{"compound": "Sc3ZrBi2", "space_group": "P-4m2", "method": "DFT-r2SCAN", "mean Bader basin volume (Sc) [Å³]": 14.1, "mean Bader basin volume (Zr) [Å³]": 25.1, "mean Bader basin volume (Bi) [Å³]": 39.9}
{"compound": "ScPt2In7", "space_group": "I4/mmm", "method": "DFT-r2SCAN", "mean Bader basin volume (Sc) [Å³]": 13.2, "mean Bader basin volume (Pt) [Å³]": 25.2, "mean Bader basin volume (In) [Å³]": 22.5}
{"compound": "rhombohedral barium gallium tantalum oxide Ba2GaTaO6", "space_group": "R-3m, #166", "method": "DFT-r2SCAN", "mean Bader basin volume (Ba) [Å³]": 21.9, "mean Bader basin volume (Ga) [Å³]": 7.2, "mean Bader basin volume (Ta) [Å³]": 8.8, "mean Bader basin volume (O) [Å³]": 13.1}
{"compound": "monoclinic lithium tin nitride LiSnN", "space_group": "C2/m, #12", "method": "r²SCAN+rVV10", "mean Bader basin volume (Li) [Å³]": 3.4, "mean Bader basin volume (Sn) [Å³]": 23.9, "mean Bader basin volume (N) [Å³]": 16.5}
{"compound": "monoclinic potassium hexachlorohafnate", "space_group": "P21/c, #14", "method": "r²SCAN+rVV10", "mean Bader basin volume (K) [Å³]": 21.2, "mean Bader basin volume (Hf) [Å³]": 11.3, "mean Bader basin volume (Cl) [Å³]": 32.0}
{"compound": "La8GaSb5", "space_group": "I-4", "method": "r²SCAN+rVV10", "mean Bader basin volume (La) [Å³]": 25.8, "mean Bader basin volume (Ga) [Å³]": 35.9, "mean Bader basin volume (Sb) [Å³]": 41.3}
{"compound": "monoclinic intermetallic Ti3NiPd3", "space_group": "C2/m, #12", "method": "DFT-r2SCAN", "mean Bader basin volume (Ti) [Å³]": 10.7, "mean Bader basin volume (Ni) [Å³]": 14.4, "mean Bader basin volume (Pd) [Å³]": 19.6}
{"compound": "rhombohedral intermetallic Ca2LaCu9", "space_group": "R-3m, #166", "method": "DFT-r2SCAN", "mean Bader basin volume (Ca) [Å³]": 13.4, "mean Bader basin volume (La) [Å³]": 21.3, "mean Bader basin volume (Cu) [Å³]": 16.3}
{"compound": "monoclinic barium bismuth magnesium fluoride BaBiMgF7", "space_group": "P21/c, #14", "method": "DFT-r2SCAN", "mean Bader basin volume (Ba) [Å³]": 24.1, "mean Bader basin volume (Bi) [Å³]": 16.4, "mean Bader basin volume (Mg) [Å³]": 4.5, "mean Bader basin volume (F) [Å³]": 14.5}
{"compound": "triclinic rubidium silver vanadium chloride RbAg2VCl8", "space_group": "P-1, #2", "method": "r²SCAN+rVV10", "mean Bader basin volume (Rb) [Å³]": 27.0, "mean Bader basin volume (Ag) [Å³]": 19.1, "mean Bader basin volume (V) [Å³]": 8.3, "mean Bader basin volume (Cl) [Å³]": 27.4}
{"compound": "orthorhombic scandium palladium silicide Sc3Pd2Si3", "space_group": "Cmcm, #63", "method": "DFT-r2SCAN", "mean Bader basin volume (Sc) [Å³]": 11.3, "mean Bader basin volume (Pd) [Å³]": 21.4, "mean Bader basin volume (Si) [Å³]": 19.8}
{"compound": "hexagonal lanthanum nickel boride La3Ni13B2", "space_group": "P6/mmm, #191", "method": "DFT-r2SCAN", "mean Bader basin volume (La) [Å³]": 19.0, "mean Bader basin volume (Ni) [Å³]": 12.8, "mean Bader basin volume (B) [Å³]": 7.8}
{"compound": "cubic titanium monoantimonide", "space_group": "P213, #198", "method": "DFT-r2SCAN", "mean Bader basin volume (Ti) [Å³]": 12.2, "mean Bader basin volume (Sb) [Å³]": 27.0}
{"compound": "orthorhombic potassium thallium tin bromide KTl2Sn2Br7", "space_group": "Imm2, #44", "method": "r²SCAN+rVV10", "mean Bader basin volume (K) [Å³]": 24.2, "mean Bader basin volume (Tl) [Å³]": 32.8, "mean Bader basin volume (Sn) [Å³]": 23.5, "mean Bader basin volume (Br) [Å³]": 40.6}
{"compound": "monoclinic lanthanum iridium germanide La2IrGe2", "space_group": "C2/m, #12", "method": "DFT-r2SCAN", "mean Bader basin volume (La) [Å³]": 23.3, "mean Bader basin volume (Ir) [Å³]": 25.5, "mean Bader basin volume (Ge) [Å³]": 23.7}
{"compound": "AgCuGaF6", "space_group": "C2/c", "method": "r²SCAN+U", "mean Bader basin volume (Ag) [Å³]": 20.3, "mean Bader basin volume (Cu) [Å³]": 9.0, "mean Bader basin volume (Ga) [Å³]": 6.5, "mean Bader basin volume (F) [Å³]": 14.2}
{"compound": "trigonal Mn4Zn2CN", "space_group": "P-3m1, #164", "method": "DFT-r2SCAN", "mean Bader basin volume (Mn) [Å³]": 10.5, "mean Bader basin volume (Zn) [Å³]": 15.6, "mean Bader basin volume (C) [Å³]": 9.6, "mean Bader basin volume (N) [Å³]": 9.7}
{"compound": "ScNbSb", "space_group": "I4/mmm", "method": "DFT-r2SCAN", "mean Bader basin volume (Sc) [Å³]": 12.3, "mean Bader basin volume (Nb) [Å³]": 18.8, "mean Bader basin volume (Sb) [Å³]": 32.5}
{"compound": "hexagonal lanthanum platinum boride La3Pt13B2", "space_group": "P6/mmm, #191", "method": "DFT-r2SCAN", "mean Bader basin volume (La) [Å³]": 19.8, "mean Bader basin volume (Pt) [Å³]": 18.6, "mean Bader basin volume (B) [Å³]": 6.4}
{"compound": "orthorhombic calcium palladium platinum phosphide Ca2Pd2Pt6P", "space_group": "Amm2, #38", "method": "DFT-r2SCAN", "mean Bader basin volume (Ca) [Å³]": 13.1, "mean Bader basin volume (Pd) [Å³]": 17.1, "mean Bader basin volume (Pt) [Å³]": 20.6, "mean Bader basin volume (P) [Å³]": 13.7}
{"compound": "monoclinic calcium yttrium gold telluride CaYAuTe3", "space_group": "C2/m, #12", "method": "r²SCAN+rVV10", "mean Bader basin volume (Ca) [Å³]": 15.1, "mean Bader basin volume (Y) [Å³]": 16.1, "mean Bader basin volume (Au) [Å³]": 27.1, "mean Bader basin volume (Te) [Å³]": 39.7}
{"compound": "rhombohedral francium lead arsenide FrPbAs", "space_group": "R3m, #160", "method": "r²SCAN+rVV10", "mean Bader basin volume (Fr) [Å³]": 43.2, "mean Bader basin volume (Pb) [Å³]": 37.2, "mean Bader basin volume (As) [Å³]": 33.9}
{"compound": "trigonal yttrium tin sulfide Y3SnS2", "space_group": "P-3m1, #164", "method": "DFT-r2SCAN", "mean Bader basin volume (Y) [Å³]": 16.1, "mean Bader basin volume (Sn) [Å³]": 38.8, "mean Bader basin volume (S) [Å³]": 27.8}
{"compound": "ScHf2Rh4Zn", "space_group": "R-3m", "method": "DFT-r2SCAN", "mean Bader basin volume (Sc) [Å³]": 9.5, "mean Bader basin volume (Hf) [Å³]": 12.8, "mean Bader basin volume (Rh) [Å³]": 20.1, "mean Bader basin volume (Zn) [Å³]": 12.6}
{"compound": "monoclinic SmCdB5O10", "space_group": "P21/c, #14", "method": "DFT-r2SCAN", "mean Bader basin volume (Sm) [Å³]": 15.0, "mean Bader basin volume (Cd) [Å³]": 13.8, "mean Bader basin volume (B) [Å³]": 1.3, "mean Bader basin volume (O) [Å³]": 12.7}
{"compound": "tetragonal intermetallic NbNi6Al", "space_group": "P4/mmm, #123", "method": "DFT-r2SCAN", "mean Bader basin volume (Nb) [Å³]": 11.9, "mean Bader basin volume (Ni) [Å³]": 12.4, "mean Bader basin volume (Al) [Å³]": 5.4}
{"compound": "Y3Ru", "space_group": "Cmcm", "method": "DFT-r2SCAN", "mean Bader basin volume (Y) [Å³]": 23.0, "mean Bader basin volume (Ru) [Å³]": 38.6}
{"compound": "orthorhombic magnesium tin germanide Mg5Sn2Ge2", "space_group": "Cmce, #64", "method": "DFT-r2SCAN", "mean Bader basin volume (Mg) [Å³]": 7.2, "mean Bader basin volume (Sn) [Å³]": 42.6, "mean Bader basin volume (Ge) [Å³]": 36.9}
{"compound": "rhombohedral cesium indium gallium iodide CsInGa2I8", "space_group": "R-3, #148", "method": "r²SCAN+rVV10", "mean Bader basin volume (Cs) [Å³]": 42.3, "mean Bader basin volume (In) [Å³]": 32.5, "mean Bader basin volume (Ga) [Å³]": 15.4, "mean Bader basin volume (I) [Å³]": 51.3}
{"compound": "orthorhombic intermetallic MgZr6Zn5", "space_group": "Immm, #71", "method": "DFT-r2SCAN", "mean Bader basin volume (Mg) [Å³]": 6.5, "mean Bader basin volume (Zr) [Å³]": 18.5, "mean Bader basin volume (Zn) [Å³]": 21.8}
{"compound": "tetragonal Ba2ScHO3", "space_group": "I4mm, #107", "method": "DFT-r2SCAN", "mean Bader basin volume (Ba) [Å³]": 25.1, "mean Bader basin volume (Sc) [Å³]": 8.6, "mean Bader basin volume (O) [Å³]": 15.0, "mean Bader basin volume (H) [Å³]": 13.3}
{"compound": "orthorhombic intermetallic Ti4Mn3Cu", "space_group": "Pmmm, #47", "method": "DFT-r2SCAN", "mean Bader basin volume (Ti) [Å³]": 11.2, "mean Bader basin volume (Mn) [Å³]": 17.8, "mean Bader basin volume (Cu) [Å³]": 17.6}